DFT results

With G0W0 from r2SCAN, we obtain for chalcopyrite ZnGeN2 (start: r²SCAN) a difference between the direct and fundamental band gaps (G0W0 from r2SCAN) of 0.00 eV.